DFT results

Zn2RhF8 (C2/m)
functional: r2SCAN
hole effective mass mh* at 19° from [100]: 9.0 m0
hole eff. mass (19° from ab-plane normal): 9.9 m0
mh* along b: 13 m0

2H delafossite copper indium oxide
functional: r2SCAN
O 2p orbital occupancy per atom: 5.0
centroid of the occupied O 2p PDOS (E_VBM = 0): -4.39 eV

Ba2TeS4 (#11)
functional: r2SCAN+rVV10
average electron effective mass: 0.69 m0

Cs2NbSeS2 (C2/m)
functional: r2SCAN+rVV10 shifted to the HSE06 gap
refractive index along the b axis at 589 nm: 2.11
index of refraction at 3° to the a-axis for a wavelength of 589 nm: 2.29
refractive index n for 589 nm light polarised almost normal to the a–b plane: 2.49

TlCoF3 (Pm-3m)
functional: r2SCAN+U shifted to the HSE06 gap
long-wavelength index of refraction: 1.82
high-frequency dielectric constant: 3.32
real refractive index (589 nm): 1.86
Abbe coefficient: 35
energy at which direct absorption first reaches 1 per micrometre: 5.16 eV
theoretical absorption onset relative to the band gap: 0.39 eV

Sc3Zr2Al (#65)
functional: r2SCAN
450 nm reflectance: 52 %
550 nm reflectance: 56 %
633 nm reflectance: 62 %
650 nm reflectance: 62 %

C5H3N3O5 (#33)
functional: r2SCAN+rVV10 shifted to the HSE06 gap
refractive index n along [100] at λ = 589 nm: 1.94
refractive index along the b axis at 589 nm: 2.03
refractive index along the c axis at 589 nm: 2.12

C12H13ClN2O (Pmn21)
functional: r2SCAN+rVV10
C 2p orbital occupancy per atom: 2.7
centroid of the occupied C 2p PDOS (E_VBM = 0): -4.80 eV
H 1s orbital occupancy per atom: 0.7
centroid of the occupied H 1s PDOS (E_VBM = 0): -5.40 eV
O 2p orbital occupancy per atom: 4.6
centroid of the occupied O 2p PDOS (E_VBM = 0): -3.29 eV